Calculated properties

formula  space group  case  functional  remark  result
15R-SiC  R3m  V substituting for Si (site 5 of 5), 1 in 35  r2SCAN+D3(BJ)-ATM  doubtful: the cell isn't fully relaxed  ΔE_sub 2.34 eV
SnZr2  P63/mmc  (10-10) surface plane, 8.7 Å film  MS-B86bl  doubtful: it includes the strain energy of another functional's geometry  E_surf 1.71 J/m^2
Ni9MgSb2  P4/mmm  neutral vacancy on the Sb sublattice, 48-atom cell  r2SCAN  -  DOS near E_F (about ±0.4 eV) 0.718 states/eV per atom; spin polarisation in the vicinity of the Fermi level -27.91 %; total spin moment m_s of the cell 6.643 Bohr magnetons; highest spin moment of any atom 0.573 Bohr magnetons
ZrAg2Rb2Se2Te2  C2  substitutional Cs on the Rb site, 1 in 8  PBEsol  doubtful: it includes the strain energy of another functional's geometry  ΔE_sub -0.10 eV
CdMg3S2Se2  Cmm2  -  PBEsol  -  calculated largest gap near E_F 2.099 eV; calculated E_gap (HOMO-LUMO) 2.099 eV
WTa2Se4Te2  P3m1  substitutional I on the Se site (site 2 of 4), 1 in 16  LDA  doubtful: it includes the strain energy of another functional's geometry  ΔE_sub -0.38 eV
Zn2Cd2Mg3O7  Cm  neutral Cd-on-Zn antisite defect (site 2 of 2), 42-atom cell, from the pure elements  MACE-MPA-0 (machine-learned potential)  -  defect formation enthalpy ΔH_f 1.00 eV
Ca3W2N6  I4/mmm  (101) surface, 7.6 Å film  HSE06  -  calculated electronic band gap 1.74 eV